Calculated properties

At the r2SCAN level, the Ru-O pair (Ru on Ir's site and O off-centre on a vacant Ir site) in Ir (iridium) (Fm-3m) (108-site supercell, 4.30 Å apart, on lattice sites 4.72 Å apart, sharing 1 host neighbour, O beside 3 Ir) shows a minimum O-Ir distance of 2.00 angstrom and a displacement of O from the ideal lattice site of 1.11 angstrom.